We ran r2SCAN+rVV10 on the removal of one surface atom as SiI2(g) on Si(110), with one H on each top Si atom, after replacing 9.6 H per nm² by I (1.25 nm² cell) (remark: not checked against measurements; a rebuilt layer, which a real surface needn't reach; an upper bound) and found that its lowest removal energy found among the sites, with any ligands supplied by the surface is 3.15 eV.
We ran HSE06//r2SCAN+rVV10 on the removal of one surface atom as CCl2(g) on initially clean diamond(100)-(2×1) with symmetric dimers after adsorption of 11.9 Cl atoms per nm² (1.01 nm² cell) (remark: not checked against measurements; an upper bound; r2SCAN+rVV10's magnetism here may be an artefact) and found that its lowest removal energy found among the sites, with any ligands supplied by the surface is 4.78 eV.